Computed values

Q: What does HSE06 give for the (100) Al1 Cu2 In1 Te4 surface in No. 82 (9.1-Å-thick slab)?
A: The VBM depth below vacuum is 5.22 eV.

Task: estimate the PBEsol result for the (010) Co1 Sn1 Ti1 surface in No. 62 (8.1-Å-thick slab).
Answer: density of electronic states g(E) within roughly 0.2 eV on either side of the Fermi level 0.982 states/eV per atom

Task: estimate the r²SCAN result for P substituting for As (next to 3 Mo and 1 Nb) in MoNbAs3 in C2/m (1 in 18).
Answer: density of electronic states g(E) within roughly 0.4 eV on either side of the Fermi level 0.438 states/eV per atom

Q: What does HLE16 give for the point defect Cr(Si) in Mg2 O4 Si1 in No. 164 (on 1 of 6 sublattice sites)?
A: The net magnetic moment of the simulation cell (spin only) is 2.001 μ_B and the maximum site-projected spin moment is 2.327 μ_B.

Task: estimate the HSE06 result for the neutral point defect V(Cu) (4-fold site) in Ca3 Cu3 Zn8 in No. 12 (28-site supercell).
Answer: density of electronic states g(E) within roughly 0.4 eV on either side of the Fermi level 0.331 states/eV per atom

Q: What does r²SCAN give for a nanosheet of ordered Zr0.75Ti0.25Se2 in No. 166 (N = 2 layers)?
A: The calculated band gap is 0.34 eV.

Q: What does HSE06 give for Au2 Pd5 Te1 in No. 139?
A: The calculated band gap is 0.00 eV.

Task: estimate the PBEsol+DMFT result for the (10-10) Au1 In2 Ni1 surface in No. 164 (3.6-Å-thick slab).
Answer: calculated band gap 0.00 eV